Calculated properties

| Crystal | Space group | Method | States at the Fermi level [per eV per atom] |
|---|---|---|---|
| YbNbF7 | P21/m | r2SCAN | 0.81 |
| Sc6Ge2SbSe3 | C2/m | r2SCAN | 0.21 |
| Sn2AlAu5 | C2/m | r2SCAN | 0.32 |
| AmTc2O8 | P-3m1 | r2SCAN+rVV10 | 0.18 |
| Y5Co2Ag2 | P-1 | r2SCAN | 0.82 |
| Ni7Mg2Ca3 | R-3m | r2SCAN | 0.72 |
| Zn8Ir4La | I4/mmm | r2SCAN | 0.34 |
| LaSn3 | P63/mmc | r2SCAN | 0.54 |
| Ti2V2Ru | I4/mmm | r2SCAN | 0.65 |
| Zn11CrZr | C2/m | r2SCAN | 0.26 |
| NiCuZn | Imm2 | r2SCAN | 0.38 |
| Ag2CuBa6 | P21/c | r2SCAN | 0.73 |
| YbNiGe | Pnma | r2SCAN | 1.08 |
| AlZn16Zr2 | R3m | r2SCAN | 0.22 |
| V3CoRu2 | P4/mmm | r2SCAN | 0.84 |
| TiZr12Mg3 | P4/mmm | r2SCAN | 1.09 |
| SnIn2Au4Sb | Fmmm | r2SCAN | 0.37 |
| InMg5Ba6 | Immm | r2SCAN | 0.77 |
| AlMoV3 | P-1 | r2SCAN | 0.78 |
| Heusler AlTaRu2 | - | r2SCAN | 0.010 |
| RhCaGe2 | Cmcm | r2SCAN | 0.40 |
| Zr3Y | Cmcm | r2SCAN | 0.64 |
| ZnMg5 | P4/mmm | r2SCAN | 0.41 |
| Al3ZnY4 | Imm2 | r2SCAN | 0.67 |